DFT results

| formula | space group | functional | remark | ΔHf [eV atom⁻¹] |
|---|---|---|---|---|
| tetragonal Sn₂TiO₄ | P4₂/mbc | HSE06 | doubtful: it includes the strain energy of another functional's geometry | -2.11 |